With LDA, we obtain for tetragonal HfV3P2 (hafnium vanadium phosphide) (space group I4mm, tetragonal) a V/N of 13.4 Å³ per atom.

With r2SCAN, we obtain for tetragonal Cu4Si (copper silicide) (space group I4/m, tetragonal) (ε = +2.25% along [001], all other strain components zero) a near-Fermi-level density of states (DOS, window half-width ≈ 0.2 eV) of 0.254 states/eV per atom, an energy difference ΔE with respect to the unstrained lattice of 3.599 meV/atom and a uniaxial stress σ (positive in tension) of 4.443 GPa.

Calculations on tetragonal MoFe3Si2 (molybdenum iron silicide) (space group P4/mmm, tetragonal) (uniaxially strained by +0.8% along [001]) with r2SCAN yield a V/N of 11.0 Å³ per atom.

Calculations on tetragonal Ti-Ni compound Ti3Ni (space group P4/mmm, tetragonal) with MACE-MPA-0 (machine-learned potential) yield a V/N of 15.3 Å³ per atom.

Calculations on cubic W-Mo-Ni-Al compound WMoNiAl (space group F-43m, cubic) with PBEsol+DMFT yield a max. long-lived d moment (PM state) of 0.141 μB, a max. d-shell μ_inst of 1.660 μB and a quasiparticle mass enhancement 1/Z of 1.209.

Calculations on monoclinic HfO7Si2V (space group C2, monoclinic) (external pressure of 3 GPa) with SCAN yield a magnetization M of 0.27 μ_B/atom.

With r2SCAN+rVV10, we obtain for cubic Zr3CdC (zirconium cadmium carbide) (space group Pm-3m, cubic) (constrained to the Zr3InC lattice) a near-Fermi-level density of states (DOS, window half-width ≈ 0.2 eV) of 0.502 states/eV per atom.

Calculations on tetragonal Ge2NY4 (space group I4/mmm, tetragonal) with HSE06 yield a near-Fermi-level density of states (DOS, window half-width ≈ 0.2 eV) of 0.630 states/eV per atom.